At the r2SCAN level, LiSmP4O12 (space group C2/c) shows a DOS effective mass m_d* of the conduction band of 0.54 m_0, a conduction band effective density of states N_c at room temperature of 9.9e+18 cm⁻³, an energy separation to the next conduction band of 0.33 eV, a hole effective mass of 31 m_0, a valence band DOS mass of 19 m_0 and a VB effective density of states at room temperature of 2.1e+21 cm⁻³.

According to r2SCAN+rVV10, rhombohedral C18H48GeSi4 (space group #146) has a DOS effective mass m_d* of the conduction band of 0.94 m_0, a conduction band effective density of states N_c at room temperature of 2.3e+19 cm⁻³, an energy separation to the next conduction band of 0.68 eV, a hole effective mass of 15 m_0, a valence band DOS mass of 9.6 m_0 and a VB effective density of states at room temperature of 7.5e+20 cm⁻³.

At the r2SCAN level, monoclinic Gd2GeO5 (space group #15) shows a DOS effective mass m_d* of the conduction band of 0.56 m_0, a conduction band effective density of states N_c at room temperature of 1e+19 cm⁻³, a ΔE to next CB (same spin) of 0.32 eV, a hole effective mass of 4.3 m_0, a valence band DOS mass of 6.9 m_0 and a VB effective density of states at room temperature of 4.5e+20 cm⁻³.

At the r2SCAN level, orthorhombic Pa2CrCaO8 (space group #65) shows a DOS effective mass m_d* of the conduction band of 7.3 m_0, a conduction band effective density of states N_c at room temperature of 5e+20 cm⁻³, a ΔE to next CB (same spin) of 1.35 eV, a hole effective mass of 14 m_0, a valence band DOS mass of 17 m_0 and a VB effective density of states at room temperature of 1.7e+21 cm⁻³.

At the r2SCAN level, cubic Al3CuLa4O12 (space group #229) shows a DOS effective mass m_d* of the conduction band of 8.3 m_0, a conduction band effective density of states N_c at room temperature of 6e+20 cm⁻³, a ΔE to next CB (same spin) of 0.00 eV, a hole effective mass of 3.3 m_0, a valence band DOS mass of 8.1 m_0 and a VB effective density of states at room temperature of 5.8e+20 cm⁻³.

According to r2SCAN+rVV10, CuCdCl4 (space group C2/c) has a DOS effective mass m_d* of the conduction band of 30 m_0, a conduction band effective density of states N_c at room temperature of 4e+21 cm⁻³, a ΔE to next CB (same spin) of 0.00 eV, a hole effective mass of 4.3 m_0, a hole mass m_h along the layers of 3.0 m_0 and a valence band DOS mass of 6.0 m_0.

According to r2SCAN+rVV10, hexagonal YGdH2Br4 (space group #187) has a DOS effective mass m_d* of the conduction band of 26 m_0, a conduction band effective density of states N_c at room temperature of 3.4e+21 cm⁻³, a ΔE to next CB (same spin) of 0.00 eV, a hole effective mass of 1.4 m_0, a valence band DOS mass of 1.7 m_0 and a VB effective density of states at room temperature of 5.7e+19 cm⁻³.

According to r2SCAN+rVV10, Rb2SiS3 (space group C2/m) has a DOS effective mass m_d* of the conduction band of 1.2 m_0, a conduction band effective density of states N_c at room temperature of 3.1e+19 cm⁻³, an energy separation to the next conduction band of 0.75 eV, a hole effective mass of 4.5 m_0, a valence band DOS mass of 4.0 m_0 and a VB effective density of states at room temperature of 2e+20 cm⁻³.

According to r2SCAN+rVV10, tetragonal CuLi2I4 (space group #111) has a DOS effective mass m_d* of the conduction band of 1.6 m_0, a conduction band effective density of states N_c at room temperature of 5.1e+19 cm⁻³, a ΔE to next CB (same spin) of 3.80 eV, a hole effective mass of 2.7 m_0, a valence band DOS mass of 5.7 m_0 and a VB effective density of states at room temperature of 3.4e+20 cm⁻³.

At the r2SCAN+U+rVV10 level, trigonal CsGeVCl6 (space group #149) shows a DOS effective mass m_d* of the conduction band of 6.7 m_0, a conduction band effective density of states N_c at room temperature of 4.3e+20 cm⁻³, a ΔE to next CB (same spin) of 1.60 eV, an exchange splitting between the conduction band minima of the two spin channels of 1.42 eV, a hole effective mass of 3.4 m_0 and a valence band DOS mass of 4.7 m_0.

At the r2SCAN+U level, rhombohedral WCoCa2O6 (space group #146) shows a DOS effective mass m_d* of the conduction band of 2.9 m_0, a conduction band effective density of states N_c at room temperature of 1.3e+20 cm⁻³, a ΔE to next CB (same spin) of 0.38 eV, a hole effective mass of 4.0 m_0, a valence band DOS mass of 7.2 m_0 and a VB effective density of states at room temperature of 4.8e+20 cm⁻³.

At the r2SCAN+rVV10 level, triclinic C9H12N4O (space group #2) shows a DOS effective mass m_d* of the conduction band of 5.1 m_0, a conduction band effective density of states N_c at room temperature of 2.9e+20 cm⁻³, an energy separation to the next conduction band of 0.00 eV, a hole effective mass of 6.4 m_0, a valence band DOS mass of 7.6 m_0 and a VB effective density of states at room temperature of 5.2e+20 cm⁻³.

At the r2SCAN level, tetragonal AgKF4 (space group #140) shows a DOS effective mass m_d* of the conduction band of 10 m_0, a conduction band effective density of states N_c at room temperature of 7.9e+20 cm⁻³, an energy separation to the next conduction band of 0.01 eV, a hole effective mass of 4.9 m_0, a valence band DOS mass of 5.0 m_0 and a VB effective density of states at room temperature of 2.8e+20 cm⁻³.

At the r2SCAN+U level, tetragonal FeMnCuO4 (space group #91) shows a DOS effective mass m_d* of the conduction band of 4.0 m_0, a conduction band effective density of states N_c at room temperature of 2e+20 cm⁻³, a ΔE to next CB (same spin) of 0.00 eV, an exchange splitting between the conduction band minima of the two spin channels of 1.63 eV, a hole effective mass of 2.1 m_0 and a valence band DOS mass of 1.8 m_0.

According to r2SCAN, trigonal Al2CaSi2O8 (space group #165) has a DOS effective mass m_d* of the conduction band of 0.47 m_0, a conduction band effective density of states N_c at room temperature of 8.2e+18 cm⁻³, an energy separation to the next conduction band of 0.57 eV, a hole effective mass of 3.0 m_0, a valence band DOS mass of 5.1 m_0 and a VB effective density of states at room temperature of 2.9e+20 cm⁻³.

At the r2SCAN+rVV10 level, C17H11Cl2CuN3 (space group P-1) shows a DOS effective mass m_d* of the conduction band of 16 m_0, a conduction band effective density of states N_c at room temperature of 1.7e+21 cm⁻³, a ΔE to next CB (same spin) of 0.45 eV, a hole effective mass of 19 m_0, a valence band DOS mass of 9.6 m_0 and a VB effective density of states at room temperature of 7.4e+20 cm⁻³.

At the r2SCAN+rVV10 level, KNdTe2 (space group R-3m) shows a DOS effective mass m_d* of the conduction band of 1.3 m_0, a conduction band effective density of states N_c at room temperature of 3.7e+19 cm⁻³, an energy separation to the next conduction band of 1.99 eV, a hole effective mass of 0.54 m_0, a valence band DOS mass of 1.0 m_0 and a VB effective density of states at room temperature of 2.6e+19 cm⁻³.

According to r2SCAN, K2Ag4S3 (space group C2/m) has a DOS effective mass m_d* of the conduction band of 0.32 m_0, a conduction band effective density of states N_c at room temperature of 4.6e+18 cm⁻³, an energy separation to the next conduction band of 1.05 eV, a hole effective mass of 0.46 m_0, a valence band DOS mass of 0.91 m_0 and a VB effective density of states at room temperature of 2.2e+19 cm⁻³.

According to r2SCAN, trigonal Re2PbO8 (space group #157) has a DOS effective mass m_d* of the conduction band of 9.9 m_0, a conduction band effective density of states N_c at room temperature of 7.9e+20 cm⁻³, an energy separation to the next conduction band of 0.00 eV, a hole effective mass of 3.8 m_0, a valence band DOS mass of 5.8 m_0 and a VB effective density of states at room temperature of 3.5e+20 cm⁻³.

According to r2SCAN, monoclinic PrCsSiO4 (space group #11) has a DOS effective mass m_d* of the conduction band of 0.60 m_0, a conduction band effective density of states N_c at room temperature of 1.2e+19 cm⁻³, an energy separation to the next conduction band of 0.27 eV, a hole effective mass of 12 m_0, a valence band DOS mass of 17 m_0 and a VB effective density of states at room temperature of 1.7e+21 cm⁻³.

At the r2SCAN level, rhombohedral WZr3Ca3N8 (space group #166) shows a DOS effective mass m_d* of the conduction band of 0.37 m_0, a conduction band effective density of states N_c at room temperature of 5.6e+18 cm⁻³, an energy separation to the next conduction band of 0.52 eV, a hole effective mass of 0.58 m_0, a valence band DOS mass of 1.1 m_0 and a VB effective density of states at room temperature of 2.9e+19 cm⁻³.

According to r2SCAN, monoclinic Ho4O7BCl (space group #14) has a DOS effective mass m_d* of the conduction band of 7.6 m_0, a conduction band effective density of states N_c at room temperature of 5.3e+20 cm⁻³, an energy separation to the next conduction band of 0.00 eV, a hole effective mass of 7.3 m_0, a valence band DOS mass of 6.1 m_0 and a VB effective density of states at room temperature of 3.7e+20 cm⁻³.

According to r2SCAN+U, Rb2CuCoCl6 (space group C2/m) has a DOS effective mass m_d* of the conduction band of 5.6 m_0, a conduction band effective density of states N_c at room temperature of 3.3e+20 cm⁻³, a ΔE to next CB (same spin) of 3.81 eV, an exchange splitting between the conduction band minima of the two spin channels of 1.68 eV, a hole effective mass of 1.0 m_0 and a valence band DOS mass of 1.3 m_0.

According to r2SCAN, orthorhombic Bi2CaO4 (space group #74) has a DOS effective mass m_d* of the conduction band of 1.2 m_0, a conduction band effective density of states N_c at room temperature of 3.2e+19 cm⁻³, an energy separation to the next conduction band of 0.43 eV, a hole effective mass of 1.9 m_0, a valence band DOS mass of 3.2 m_0 and a VB effective density of states at room temperature of 1.4e+20 cm⁻³.

According to r2SCAN+rVV10, CH3NH3C4H5O6 (space group P1) has a DOS effective mass m_d* of the conduction band of 10 m_0, a conduction band effective density of states N_c at room temperature of 8.5e+20 cm⁻³, an energy separation to the next conduction band of 0.73 eV, a hole effective mass of 7.1 m_0, a valence band DOS mass of 7.1 m_0 and a VB effective density of states at room temperature of 4.7e+20 cm⁻³.

According to r2SCAN+U, Cs5CaNi4F15 (space group P63/mmc) has a DOS effective mass m_d* of the conduction band of 15 m_0, a conduction band effective density of states N_c at room temperature of 1.5e+21 cm⁻³, a ΔE to next CB (same spin) of 0.00 eV, an exchange splitting between the conduction band minima of the two spin channels of 0.95 eV, a valence band DOS mass of 16 m_0 and a VB effective density of states at room temperature of 1.6e+21 cm⁻³.

At the r2SCAN+U level, rhombohedral HfMnO3 (space group #148) shows a DOS effective mass m_d* of the conduction band of 0.48 m_0, a conduction band effective density of states N_c at room temperature of 8.4e+18 cm⁻³, a ΔE to next CB (same spin) of 0.69 eV, a hole effective mass of 5.4 m_0, a valence band DOS mass of 17 m_0 and a VB effective density of states at room temperature of 1.8e+21 cm⁻³.

According to r2SCAN, orthorhombic Dy3O4Br (space group #63) has a DOS effective mass m_d* of the conduction band of 0.42 m_0, a conduction band effective density of states N_c at room temperature of 6.9e+18 cm⁻³, an energy separation to the next conduction band of 0.61 eV, a hole effective mass of 2.4 m_0, a valence band DOS mass of 2.5 m_0 and a VB effective density of states at room temperature of 9.7e+19 cm⁻³.

At the r2SCAN level, trigonal TaTiBiO6 (space group #163) shows a DOS effective mass m_d* of the conduction band of 2.4 m_0, a conduction band effective density of states N_c at room temperature of 9.6e+19 cm⁻³, an energy separation to the next conduction band of 0.15 eV, a hole effective mass of 0.57 m_0, a valence band DOS mass of 0.56 m_0 and a VB effective density of states at room temperature of 1.1e+19 cm⁻³.

According to r2SCAN+rVV10, monoclinic CH4MoN2O4 (space group #13) has a DOS effective mass m_d* of the conduction band of 16 m_0, a conduction band effective density of states N_c at room temperature of 1.6e+21 cm⁻³, an energy separation to the next conduction band of 0.00 eV, a hole effective mass of 4.5 m_0, a valence band DOS mass of 4.0 m_0 and a VB effective density of states at room temperature of 2e+20 cm⁻³.

According to r2SCAN+U, monoclinic Sr2CoP2O8 (space group #14) has a DOS effective mass m_d* of the conduction band of 23 m_0, a conduction band effective density of states N_c at room temperature of 2.7e+21 cm⁻³, a ΔE to next CB (same spin) of 0.00 eV, an exchange splitting between the conduction band minima of the two spin channels of 0.01 eV, a valence band DOS mass of 14 m_0 and a VB effective density of states at room temperature of 1.3e+21 cm⁻³.

At the r2SCAN level, Li3TaO4 (space group C2/m) shows a DOS effective mass m_d* of the conduction band of 2.2 m_0, a conduction band effective density of states N_c at room temperature of 8e+19 cm⁻³, an energy separation to the next conduction band of 2.28 eV, a hole effective mass of 1.5 m_0, a valence band DOS mass of 2.5 m_0 and a VB effective density of states at room temperature of 1e+20 cm⁻³.